Calculated properties

compound; system; theory; remark; electronic energy change from the isolated reactants to the product complex [kJ/mol]
the aqueous cleavage of the Si-O bond of Si(OH)3-OSiH3 (a cluster model of SiO2) by HF2⁻ with NH4⁺; 3 further explicit waters, etchant at 1 mol/L, its parts already together, associative path; ωB97M-V/SMD//B3LYP-D4; this method missed its lab check; -56.2
the aqueous cleavage of the Si-Ge bond of SiH(GeH3)F-GeH3 (a cluster model of SiGe) by F⁻; 3 further explicit waters, etchant at 1 mol/L, associative path; ωB97M-V/SMD//B3LYP-D4; this method missed its lab check; -148.2
Si-Si bond cleavage in Si(SiH3)2(OH)-SiH3 (a cluster model of silicon) by OH⁻ in aqueous solution; 1 further explicit water, etchant at 1 mol/L, associative path; ωB97M-V/SMD//B3LYP-D4; "this method missed its lab check; with so few waters the separated reactants lie too high, so the etchant seems too reactive"; -154.5
aqueous cleavage of the In-O bond of [In(OH)3-OSi(OH)3]⁻ (a cluster model of a silicate of In) by HF with H3O⁺; via initial addition of the incoming ligand to the metal, 1 M etchant as a preformed complex, 3 added explicit waters; ωB97M-V/SMD//B3LYP-D4; "this method missed its lab check; includes the metal's uptake of water; the metal may hold too few waters; forms with a further bridge, which can be much lower, were left out"; -170.7
reaction of HF with Ge(OH)3–OGeH3 (model compound for GeO2) that cleaves the Ge–O linkage in aqueous solution; plus 3 explicit H2O, etchant conc. 1 M, proceeding associatively; ωB97M-V/SMD//B3LYP-D4; this method missed its lab check; -45.3
scission of the Si–N bond in a corner Si(OH)-NH moiety of the Si4(NH)6 cage, a molecular model of silicon nitride with H substituents at the remaining corners, by aqueous F⁻; plus 3 explicit H2O, etchant conc. 1 M, proceeding associatively; ωB97M-V/SMD//B3LYP-D4; this method missed its lab check; -131.1
the aqueous cleavage of the Si-O bond of Si(OH)3-OSi(OH)F2 (a cluster model of SiO2) by HF with H3O⁺; 3 further explicit waters, etchant at 1 mol/L, its parts already together, associative path; ωB97M-V/SMD//B3LYP-D4; this method missed its lab check; -66.1
Si–Si backbond rupture by OH⁻ in an aqueous medium at a Si(100) site modeled as Si(OH)2-Si on an edge of a Si10 cage with H termination; plus 3 explicit H2O, etchant conc. 1 M, proceeding associatively; ωB97M-V/SMD//B3LYP-D4; this method missed its lab check; -175.5
hydrolysis of Si(NH2)3–N(CH3)2 (a cluster mimicking SiCN) at the Si–N bond promoted by H3PO4(aq); plus 3 explicit H2O, etchant conc. 1 M, proceeding associatively; ωB97M-V/SMD//B3LYP-D4; this method missed its lab check; -246.5
Ge(SiH3)(OH)2-SiH3 + OH⁻ + N(CH3)4⁺ reaction (aqueous, Ge-Si cleavage, SiGe cluster model); 3 extra explicit H2O, [preassociated etchant] = 1 M, associative mechanism; ωB97M-V/SMD//B3LYP-D4; this method missed its lab check; -78.2
aqueous cleavage of the B-N bond of B(OH)2-NHB(NH2)2 (a cluster model of boron nitride) by HF with H3O⁺; 3 extra explicit H2O, [preassociated etchant] = 1 M, associative mechanism; ωB97M-V/SMD//B3LYP-D4; this method missed its lab check; -120.1
HF2⁻-induced cleavage in water of the Si-Si bond in the Si(OH)-Si dimer of a silicon cluster model (a nine-atom Si(100) cage plus H caps); plus 3 explicit H2O, etchant conc. 1 M, proceeding associatively; ωB97M-V/SMD//B3LYP-D4; this method missed its lab check; -133.4
Si-Si bond cleavage in Si(OH)3-SiH3 (a cluster model of silicon) by OH⁻ in aqueous solution; no further explicit waters, etchant at 1 mol/L, associative path; ωB97M-V/SMD//B3LYP-D4; "this method missed its lab check; with so few waters the separated reactants lie too high, so the etchant seems too reactive"; -182.5
hydrolysis of Si(OH)3–OSi(OH)3 (a cluster mimicking SiO2) at the Si–O bond promoted by H2SO4(aq); 3 extra explicit H2O, [preassociated etchant] = 1 M, associative mechanism; ωB97M-V/SMD//B3LYP-D4; this method missed its lab check; -37.2
the aqueous cleavage of the Si-O bond of Si(OSiH3)2Cl-OSiH3 (a cluster model of SiO2) by HF with H3O⁺; 3 further explicit waters, etchant at 1 mol/L, its parts already together, associative path; ωB97M-V/SMD//B3LYP-D4; this method missed its lab check; -43.8
Si-O scission by HF2⁻(aq) in Si(OH)3-OZr(OH)3 (Zr silicate cluster); plus 3 explicit H2O, etchant conc. 1 M, proceeding associatively; ωB97M-V/SMD//B3LYP-D4; "this method missed its lab check; includes the metal's uptake of water; the metal may hold too few waters; forms with a further bridge, which can be much lower, were left out"; -127.0
Si-N bond-breaking reaction in wet etching of silicon nitride by aqueous HF plus H3O⁺ (cluster model Si(NH2)3-NH2); 3 extra explicit H2O, [preassociated etchant] = 1 M, associative mechanism; ωB97M-V/SMD//B3LYP-D4; this method missed its lab check; -300.4
cleavage of the Si–H bond in SiH2(SiH3)-H (Si cluster model) by aqueous OH⁻; plus 3 explicit H2O, etchant conc. 1 M, proceeding associatively; ωB97M-V/SMD//B3LYP-D4; this method missed its lab check; -91.4
acid hydrolysis of the Si–N bond in the silicon nitride cluster model Si(NH2)2F-NHSiH3 by H3O⁺ in aqueous solution; no further explicit waters, etchant at 1 mol/L, associative path; ωB97M-V/SMD//B3LYP-D4; "this method missed its lab check; with so few waters the separated reactants lie too high, so the etchant seems too reactive"; -132.7
reaction of HF with Si(OSiH3)F2–OSiH3 (model compound for SiO2) that cleaves the Si–O linkage in aqueous solution; plus 2 explicit H2O, etchant conc. 1 M, proceeding associatively; ωB97M-V/SMD//B3LYP-D4; this method missed its lab check; -33.3
the aqueous cleavage of the Si-N bond of Si(NH2)3-NHCH3 (a cluster model of SiCN) by acid hydrolysis with H3O⁺; 3 further explicit waters, etchant at 1 mol/L, associative path; ωB97M-V/SMD//B3LYP-D4; this method missed its lab check; -222.3
aqueous cleavage of the Si-H bond of Si(OSiH3)3-H (a cluster model of silicon's native oxide) by OH⁻ with N(CH3)4⁺; 3 extra explicit H2O, [preassociated etchant] = 1 M, associative mechanism; ωB97M-V/SMD//B3LYP-D4; this method missed its lab check; -155.0
the aqueous cleavage of the Si-Si bond of SiH-Si at a corner of a ten-atom cage cut from silicon and capped with H, as on a (111) face (a cluster model of silicon) by F⁻; 3 further explicit waters, etchant at 1 mol/L, associative path; ωB97M-V/SMD//B3LYP-D4; this method missed its lab check; -65.1
Si–F hydrolysis of Si(OH)3-F (aqueous, NH3-assisted); plus 3 explicit H2O, etchant conc. 1 M, proceeding associatively; ωB97M-V/SMD//B3LYP-D4; this method missed its lab check; -78.9
aqueous oxidation of the Si-Si bond of Si(GeH3)(SiH3)(OH)-SiH3 (a cluster model of SiGe) by peracetic acid; 1 M etchant, +3 explicit H2O, multi-step oxidation; ωB97M-V/SMD//B3LYP-D4; this method missed its lab check; -567.6
the aqueous cleavage of the Si-N bond of Si(NHSiH3)(NH2)2-NHSiH3 (a cluster model of silicon nitride) by water (helped by H3PO4); 3 further explicit waters, etchant at 1 mol/L, associative path; ωB97M-V/SMD//B3LYP-D4; this method missed its lab check; -158.0
reaction of the OH⁻ anion with Ge(GeH3)2(OH)–SiH3 (model compound for SiGe) that cleaves the Ge–Si linkage in water; plus 3 explicit H2O, etchant conc. 1 M, proceeding associatively; ωB97M-V/SMD//B3LYP-D4; this method missed its lab check; -56.9
cleavage of the Si–N bond in the silicon nitride model cluster Si(NHSiH3)2(OH)-NHSiH3 by aqueous OH⁻ in the presence of N(CH3)4⁺; 3 extra explicit H2O, [preassociated etchant] = 1 M, associative mechanism; ωB97M-V/SMD//B3LYP-D4; this method missed its lab check; -103.6
bond-cleaving attack of HF, accompanied by HCl, on the Si–N bond of the Si3N4 cluster model Si(NHSiH3)2(OH)-NHSiH3 in water; 3 extra explicit H2O, [preassociated etchant] = 1 M, associative mechanism; ωB97M-V/SMD//B3LYP-D4; this method missed its lab check; -141.8
reaction of the HF2⁻ anion with Si(OH)3–NHBH2 (model compound for SiBN) that cleaves the Si–N linkage in water; plus 3 explicit H2O, etchant conc. 1 M, proceeding associatively; ωB97M-V/SMD//B3LYP-D4; this method missed its lab check; -110.0
reaction of H3O⁺(aq) with the B2O3 model cluster B(OH)2-OB(OH)2 that hydrolyzes the B–O bond; plus 3 explicit H2O, etchant conc. 1 M, proceeding associatively; ωB97M-V/SMD//B3LYP-D4; "this method missed its lab check; probably too high, as the hydronium must stay beside the bond"; -39.3
P-O cleavage in PO(OH)2-OPO(OH)2 (cluster model of PSG, etchant: HF, solvent: water); plus 3 explicit H2O, etchant conc. 1 M, proceeding associatively; ωB97M-V/SMD//B3LYP-D4; this method missed its lab check; -111.6